First-principles data

[r2SCAN] Y₄CuAu₃ (Pmm2, #25): absorption cross section per unit volume of a small sphere in water from 400 to 700 nm = 30 μm²/μm³, absorption cross section per unit volume of a small sphere in water from 700 to 1350 nm = 5.3 μm²/μm³
[r2SCAN] Hf₅TaRh₄ (P4/mmm, #123): plasma frequency ωp = 4.67 eV, root-mean-square Fermi velocity = 4.74 ×10⁵ m/s, ρ0λ product = 11.3 ×10⁻¹⁶ Ω m², minimum unscreened plasma frequency = 2.09 eV, max. plasma freq. = 5.53 eV, resistivity scaling figure of merit ρλ for the best axis = 8.18 ×10⁻¹⁶ Ω m²